Simulation summary

Formula & System & Method & Remark & Thermochemical threshold energy at 0 K [eV] \\
\hline
gas-phase negative ion formation via e⁻ + C$_{2}$H$_{6}$ → C$_{2}$H$_{5}$⁻ + H & parent molecule: ethane & PBE0-D3(BJ)//ωB97X-D3(BJ) & not checked against measurements & 4.51 \\
Ru(C$_{4}$H$_{6}$)(CO)⁻ + CO⁺ ion-pair channel of gas-phase Ru(C$_{4}$H$_{6}$)(CO)$_{2}$ under electron impact & ligand: butadiene & r2SCAN-D4//ωB97X-D3(BJ) & not checked against measurements & 14.99 \\
gas-phase dissociative ionization e⁻ + SnMe(NMe2)3 → SnMe(NMe2)2 + NMe2⁺ + 2 e⁻ & - & r2SCAN-D4//ωB97X-D3(BJ) & not checked against measurements; a ground state's spin is unsure; the ion is taken intact, though it has a lower isomer & 10.70 \\
the gas-phase dissociative electron attachment e⁻ + BCl2(NH2) → BCl2⁻ + NH2 & - & PBE0-D3(BJ)//ωB97X-D3(BJ) & not checked against measurements & 4.48 \\
gas-phase ion-pair dissociation e⁻ + RhCl(OH) → Rh(OH)⁺ + Cl⁻ + e⁻ & - & ωB97M-V//ωB97X-D3(BJ) & not checked against measurements; a ground state's spin is unsure & 8.26 \\
gas-phase ion-pair formation e⁻ + CuCl(py) → Cu(py)⁺ + Cl⁻ + e⁻ & py: pyridine & PBE0-D3(BJ)//ωB97X-D3(BJ) & not checked against measurements & 6.91 \\
gas-phase electron-impact dissociative ionization e + PtCl$_{2}$ → PtCl⁺ + Cl + 2e & - & B2GP-PLYP-D3(BJ)//ωB97X-D3(BJ) & not checked against measurements & 13.03 \\
process InF(g) + e⁻ → In⁺(g) + F(g) + 2e⁻ & - & r2SCAN-D4//ωB97X-D3(BJ) & not checked against measurements & 11.30 \\
gas-phase ion-pair formation e⁻ + Rh(thd)(CO)2 → Rh(thd)(CO)⁻ + CO⁺ + e⁻ & thd: 2,2,6,6-tetramethyl-3,5-heptanedionato & B2GP-PLYP-D3(BJ)//ωB97X-D3(BJ) & not checked against measurements & 14.64 \\
gas-phase dissociative ionization e⁻ + AlMe2(OH2) → AlMe(OH2) + CH3⁺ + 2 e⁻ & - & CCSD(T)//ωB97X-D3(BJ) & not checked against measurements & 11.88 \\
gas-phase ion-pair formation e⁻ + InCl2(StBu) → InCl2⁻ + StBu⁺ (rearranged) + e⁻ & - & B2GP-PLYP-D3(BJ)//ωB97X-D3(BJ) & not checked against measurements & 5.95 \\
gas-phase dissociative electron attachment e⁻ + Ta(vinyl)Cl4 → TaCl4 + C2H3⁻ & - & r2SCAN-D4//ωB97X-D3(BJ) & not checked against measurements & 2.18 \\
dissociation of an isolated InF$_{2}$ molecule into InF and F⁻ upon capture of a free electron & - & r2SCAN-D4//ωB97X-D3(BJ) & not checked against measurements & -0.53 \\
process e⁻ + CF$_{3}$CH$_{2}$OCF$_{2}$CHF$_{2}$ → CHF$_{2}$CFOCH$_{2}$CF$_{3}$⁻ + F (DEA, gas phase, product anion as loosely associated fragments) & parent molecule: 1,1,2,2-tetrafluoroethyl 2,2,2-trifluoroethyl ether & B2GP-PLYP-D3(BJ)//ωB97X-D3(BJ) & not checked against measurements & 1.80 \\
the gas-phase dissociative ionization e⁻ + TMCTS → C4H15O4Si4⁺ (SMILES C[Si]1O[SiH](C)O[SiH](C)O[SiH](C)O1) + H + 2 e⁻ & parent molecule: 2,4,6,8-tetramethylcyclotetrasiloxane & PBE0-D3(BJ)//ωB97X-D3(BJ) & not checked against measurements & 9.65 \\
gas-phase Cl⁺ formation via e⁻ + PCl → P + Cl⁺ + 2e⁻ & - & PBE0-D3(BJ)//ωB97X-D3(BJ) & not checked against measurements & 16.45 \\
dissociative electron attachment to gas-phase IrI₃ yielding IrI₂⁻ + I & - & CCSD(T)//ωB97X-D3(BJ) & not checked against measurements; includes a large, rough spin-orbit shift; a ground state's spin is unsure & -1.84 \\
gas-phase dissociative ionization e⁻ + SnH2Me2 → SnH2Me + CH3⁺ + 2 e⁻ & - & PBE0-D3(BJ)//ωB97X-D3(BJ) & not checked against measurements & 12.86 \\
gas-phase negative ion formation via e⁻ + GaO$_{2}$ → GaO⁻ + O & - & r2SCAN-D4//ωB97X-D3(BJ) & not checked against measurements & 0.92 \\
gas-phase ion-pair formation e⁻ + MePO3H2 → CH3PO2OH⁺ (rearranged) + H⁻ + e⁻ & parent molecule: methylphosphonic acid & r2SCAN-D4//ωB97X-D3(BJ) & not checked against measurements & 11.83 \\
gas-phase ion-pair formation e⁻ + OSiMe3 → SiMe3⁺ + O⁻ + e⁻ & parent molecule: trimethylsiloxyl radical & B2GP-PLYP-D3(BJ)//ωB97X-D3(BJ) & not checked against measurements & 9.64 \\
gas-phase electron-impact dissociative ionization e + IrOBr → IrO⁺ + Br + 2e & - & r2SCAN-D4//ωB97X-D3(BJ) & not checked against measurements & 12.91 \\
gas-phase ion-pair dissociation e⁻ + IrH₂Cl₂ → IrHCl₂⁺ + H⁻ + e⁻ & - & r2SCAN-D4//ωB97X-D3(BJ) & not checked against measurements & 11.51 \\
dissociative electron attachment to gas-phase In(OSiH$_{3}$) giving SiH$_{3}$O⁻ and In & - & r2SCAN-D4//ωB97X-D3(BJ) & not checked against measurements & 1.21 \\